First-principles data

Formula, Space group, Case, Functional, Remark, Defect formation energy [eV]
In3Al3N4P2, "P1, no. 1", "neutral N vacancy (next to 1 Al), supercell size: 24 atoms, reference: pure elements", LAK, doubtful: it includes the strain energy of another functional's geometry, 2.82
In3Al5PAs7, "Cm, no. 8", "neutral P interstitial, supercell size: 48 atoms, reference: pure elements", r2SCAN, -, 2.69
Ag6TaNbS8, P-4m2, "neutral Ag vacancy (site 2 of 3), 32-atom cell, from the pure elements", r2SCAN, -, 1.08
La4PtPd3, "Pmm2, no. 25", "neutral Pd-on-Pt antisite defect, supercell size: 32 atoms, reference: pure elements", r2SCAN, -, 0.86
Ti2MoC2Si, "P-6m2, no. 187", "neutral Ti-on-Si antisite defect (next to 6 Mo), supercell size: 48 atoms, reference: pure elements", PBEsol, -, 0.26
TiCo4Al5, "P4/mmm, no. 123", "neutral Ti-on-Co antisite defect (site 2 of 2), supercell size: 40 atoms, reference: pure elements", PBEsol, -, 2.01
BaPb2I6, "R-3m, no. 166", "neutral Ba vacancy, supercell size: 36 atoms, reference: pure elements", rVV10, -, 7.06
Fe4Rh4Ni5, "P-1, no. 2", "neutral Ni vacancy (next to 5 Fe, 4 Ni and 3 Rh), supercell size: 26 atoms, reference: pure elements", PBEsol, -, 1.95
TaNi7, "P-6m2, no. 187", "neutral N interstitial defect, 24-atom host supercell, Ta-rich regime", HSE06, doubtful: it includes the strain energy of another functional's geometry, 0.03
Be2Cd2Zn3S7, "Cm, no. 8", "neutral Zn-on-Be antisite defect (site 1 of 2), supercell size: 42 atoms, reference: pure elements", HSE06, doubtful: it includes the strain energy of another functional's geometry, 0.26
CdHg3ZnSe5, "Imm2, no. 44", "neutral Hg vacancy (site 1 of 3), supercell size: 30 atoms, reference: pure elements", PBEsol, -, 2.21
Sr3Ga2As4, "C2/c, no. 15", "neutral Ga interstitial, supercell size: 36 atoms, reference: pure elements", PET-OMat-S (machine-learned potential), -, 1.27